With ωB97M-V//r2SCAN+rVV10, we obtain for the ligand transfer O* + COCl2 → O-COCl* + Cl*, which hands Cl to a top Si atom (originally bonded to 4 O) on amorphous SiO2 with a free OH coverage of 1.4 per nm² (lateral cell area of 1.45 nm²) (remark: not checked against measurements; one patch of a glass that a learned potential made; the site is in a strained three-membered ring; the surface is metastable, as it has a lower form) an adsorption energy E_ads prior to reaction, with negative values for exothermic adsorption of -0.58 eV, a reaction energy with the separated reactants as the zero of energy of -1.50 eV and a lowest reaction energy found among the sites, separated reactants to product of -1.78 eV.

With rev-vdW-DF2//r2SCAN+rVV10, we obtain for the ligand transfer O* + CF4 → O-CF3* + F*, which hands F to a top Ti atom (originally bonded to 5 O) on unmodified anatase TiO2(101) (lateral cell area of 1.55 nm²) (remark: not checked against measurements) an adsorption energy E_ads prior to reaction, with negative values for exothermic adsorption of -0.19 eV and a reaction energy with the separated reactants as the zero of energy of -1.13 eV.